According to r2SCAN+U shifted to the HSE06 gap, VCs<sub>3</sub>F<sub>6</sub> (space group R-3m) has a photon energy at which the direct absorption coefficient reaches 1 μm⁻¹ of 6.87 eV, a computed absorption onset energy minus bandgap of 3.15 eV, a photon energy at which the direct absorption coefficient reaches 10 μm⁻¹ of 7.69 eV, a direct absorption coefficient at 589 nm of 0.00 per μm and an ideal solar cell efficiency for a 0.5 μm thick absorber with direct absorption only of 0.1 %.

According to r2SCAN+rVV10 shifted to the HSE06 gap, AuKSe (space group Cmcm) has a photon energy at which the direct absorption coefficient reaches 1 μm⁻¹ of 3.27 eV, a computed absorption onset energy minus bandgap of 0.53 eV, a photon energy at which the direct absorption coefficient reaches 10 μm⁻¹ of 3.53 eV, a direct absorption coefficient at 589 nm of 0.00 per μm and an ideal solar cell efficiency for a 0.5 μm thick absorber with direct absorption only of 2.4 %.

According to r2SCAN+U shifted to the HSE06 gap, NiTlNaF<sub>6</sub> (space group P-31c) has a photon energy at which the direct absorption coefficient reaches 1 μm⁻¹ of 4.25 eV, a computed absorption onset energy minus bandgap of 0.50 eV, a photon energy at which the direct absorption coefficient reaches 10 μm⁻¹ of 4.91 eV, a direct absorption coefficient at 589 nm of 0.00 per μm and an ideal solar cell efficiency for a 0.5 μm thick absorber with direct absorption only of 0.0 %.

According to r2SCAN+U shifted to the HSE06 gap, Fr2CoO3 (space group Cmcm) has a photon energy at which the direct absorption coefficient reaches 1 μm⁻¹ of 3.02 eV, a computed absorption onset energy minus bandgap of 0.03 eV, a photon energy at which the direct absorption coefficient reaches 10 μm⁻¹ of 3.10 eV, a direct absorption coefficient at 589 nm of 0.00 per μm and an ideal solar cell efficiency for a 0.5 μm thick absorber with direct absorption only of 4.3 %.

According to r2SCAN shifted to the HSE06 gap, MgGaO<sub>4</sub>B (space group Pnma) has a photon energy at which the direct absorption coefficient reaches 1 μm⁻¹ of 5.44 eV, a computed absorption onset energy minus bandgap of 0.15 eV, a photon energy at which the direct absorption coefficient reaches 10 μm⁻¹ of 7.08 eV, a direct absorption coefficient at 589 nm of 0.00 per μm and an ideal solar cell efficiency for a 0.5 μm thick absorber with direct absorption only of 0.0 %.

According to r2SCAN shifted to the HSE06 gap, Ba<sub>2</sub>GeO<sub>4</sub> (space group P2<sub>1</sub>/c) has a photon energy at which the direct absorption coefficient reaches 1 μm⁻¹ of 5.57 eV, a computed absorption onset energy minus bandgap of 0.40 eV, a photon energy at which the direct absorption coefficient reaches 10 μm⁻¹ of 6.31 eV, a direct absorption coefficient at 589 nm of 0.00 per μm and an ideal solar cell efficiency for a 0.5 μm thick absorber with direct absorption only of 0.0 %.

At the r2SCAN+rVV10 shifted to the HSE06 gap level, C<sub>4</sub>H<sub>8</sub>O<sub>2</sub>S<sub>2</sub> (space group P2<sub>1</sub>/c) shows a photon energy at which the direct absorption coefficient reaches 1 μm⁻¹ of 5.94 eV, a computed absorption onset energy minus bandgap of 0.24 eV, a photon energy at which the direct absorption coefficient reaches 10 μm⁻¹ of 6.26 eV, a direct absorption coefficient at 589 nm of 0.00 per μm and an ideal solar cell efficiency for a 0.5 μm thick absorber with direct absorption only of 0.0 %.

According to r2SCAN shifted to the HSE06 gap+SOC, CuCa<sub>2</sub>O<sub>2</sub>I (space group R-3m) has a photon energy at which the direct absorption coefficient reaches 1 μm⁻¹ of 3.78 eV, a computed absorption onset energy minus bandgap of 0.54 eV, a photon energy at which the direct absorption coefficient reaches 10 μm⁻¹ of 4.00 eV, a direct absorption coefficient at 589 nm of 0.00 per μm and an ideal solar cell efficiency for a 0.5 μm thick absorber with direct absorption only of 0.3 %.